According to vdW-DF2, Si2Cl6 on unpassivated, bare Cu(111) (coverage 1.14 per nm², intact) (remark: the same calculation in r2SCAN+rVV10 missed its lab check; at best metastable, as a reacted form is lower in r2SCAN+rVV10) has an adsorption energy (negative if bound) of -0.47 eV.
According to r2SCAN meta-GGA, N at the Σ13 symmetric tilt grain boundary of bcc Mo with boundary plane (431) and tilt axis [-111] (most stable interstitial site, one solute atom per 1.01 nm²) (remark: this method missed its lab check) has a ΔE_seg from a bulk Mo interstitial site (negative = attractive) of -1.66 eV.
According to r2SCAN + SOC, α-AuSe [C2/m] (r2SCAN structure, axes b < c < a) (remark: without dispersion, so weakly bound layers or chains may lie too far apart) has a ⟨vF⟩ of 4.47 ×10⁵ m/s.
At the PBE0-D3(BJ)//ωB97X-D3(BJ) level, gaseous WCl (name: tungsten monochloride) (remark: not checked against measurements; includes a large, rough spin-orbit shift) shows a vertical ionisation energy (VIE) of 8.16 eV, an adiabatic ionization potential of 7.97 eV, an E(neutral) − E(anion) with both at the neutral equilibrium geometry of 1.32 eV, an adiabatic electron affinity (EA_a) of 1.35 eV and a vertical photodetachment energy of the anion of 1.42 eV.
At the ωB97M-V//ωB97X-D3(BJ) level, the gas-phase dissociation CHFBrI⁺ (rearranged) → CFBrI + H⁺ (remark: not checked against measurements) shows an energy change on dissociation at 0 K of 7.84 eV.
At the transition-state theory on ωB97M-V//r2SCAN+rVV10 level, the reaction [C4H10O3P]* + Ru(chd)(CO)3 → [C4H10O3P]Ru(chd)(CO)2* + CO (Ru(chd)(CO)3 = tricarbonyl(1,3-cyclohexadiene)ruthenium) at a full inhibitor layer of butylphosphonic acid (bound by BuPO3H2 + OH* → PC4H10O3* + H2O; 3.4 per nm²) on amorphous SiO2 surface bearing 4.1 OH groups per nm² (1.45 nm² cell, gas at 10 Pa) (remark: not checked against measurements; from a constrained structure, not a true saddle; one patch of a glass that a learned potential made; the slab has a lower form; with estimated vibrations) shows an Arrhenius activation energy for reaction from the adsorbed state (250 °C) of 1.41 eV, a log10(k/s⁻¹) from the adsorbed state at 250 °C of 0.4, a log10 of the backward rate constant (s⁻¹) at 250 °C of 9.4 and a log10 of the reaction probability at 250 °C of -11.8.
According to ωB97M-V/SMD//B3LYP-D4, Si-O scission by F⁻ (aqueous, HSQ cluster model SiH3-OSiH3) (3 further explicit waters, etchant at 1 mol/L, associative path) (remark: this method missed its lab check) has a Gibbs free energy of the reactant complex relative to the separated reactants at 25 °C of 39.3 kJ mol⁻¹, a Gibbs energy of the addition intermediate at 25 °C measured from the isolated reactants of 22.6 kJ mol⁻¹ and a free energy of the product complex with respect to the isolated reactants at 25 °C of 40.7 kJ mol⁻¹.
According to DD-PBE0, interstitial N2 in low-density a-InGaZnO4 (5.53 g/cm³) (at a site beside a void where it rests at charge 0 as an N2 molecule, with N bonded to no metal, and N bonded to no metal, Fermi level at the conduction band minimum, against N2 gas) (remark: a learned potential made the glass; not checked against measurements; without dispersion; one site in one model) has a formation energy in charge state 0 of 0.60 eV.
According to DFT-LDA, wurtzite AlN with Mg on 12.5% of the cation sites and compensating vacancies on 4.17% of the N sites (stress-free, one quasi-random Al42Mg6N46 cell) (remark: not checked against measurements) has an a-axis lattice constant of 3.131 Å and a lattice parameter c of 4.972 Å.
According to CCSD(T)//ωB97X-D3(BJ), the gas-phase dissociative ionization e⁻ + tBuI → CH3CICH3⁺ + CH3 + 2 e⁻ (parent molecule: tert-butyl iodide) has a thermodynamic energy threshold E_thr at 0 K of 10.86 eV.
At the one-shot HSE06 on r2SCAN+rVV10 orbitals and geometries level, a free-standing (101) film of 8 cation layers cut from polar orthorhombic (Pca21) ZrO2 (polar axis c, with 1 × (3 O replaced by 2 N) on each face per 37 Å² cell, faces named by its polarization as cut) (remark: not checked against measurements) shows a relative energy of the parent bulk polymorph, referenced to bulk monoclinic P21/c of 62.4 meV per cation.
At the r2SCAN-D4//ωB97X-D3(BJ) level, the gas-phase electron-impact dissociative ionization HfF + e⁻ → Hf⁺ + F + 2e⁻ (remark: not checked against measurements; includes a large, rough spin-orbit shift; an atom's spin-orbit lowering may be too small) shows a thermodynamic energy threshold E_thr at 0 K of 13.45 eV.
According to ωB97M-V//ωB97X-D3(BJ), gaseous HfCpF3 (name: (cyclopentadienyl)trifluorohafnium) has an E(cation, optimized) − E(cation, neutral geometry) of -0.49 eV.
At the DFT (PBEsol) level, the Σ11 (77-1)/(-5-57)[1-10] asymmetric tilt grain boundary in diamond-cubic C (remark: not checked against measurements; a lower structure may exist) shows an interfacial work of separation of 7.30 J/m^2.
At the a collision-limit estimate on PBE0-D3(BJ) level, the gas-phase reaction TiBr(OMe)3 → Ti(OMe)3 + Br (remark: not checked against measurements) shows a log10(k∞,max/s⁻¹) at 200 °C of -19.9, a log10(k∞,max/s⁻¹) at 300 °C of -13.2 and a log10(k∞,max/s⁻¹) at 400 °C of -8.4.
At the HSE06 (partly with r2SCAN force constants) + T-matrix and Boltzmann transport level, Se replacing C in 4H-SiC [P63mc, No. 186] (4H polytype, hexagonal (h) C site, charge +2, no free-carrier scattering, averaged over directions) (remark: the same calculation in r2SCAN missed its lab check on dopants that give free carriers; the defect's scattering is probably a little low; rough, as it's largely extrapolated to long waves) shows a lattice thermal conductivity (LTC) with 1 × 10^21 defects/cm^3 at T = 300 K of 70.7 W/(m K).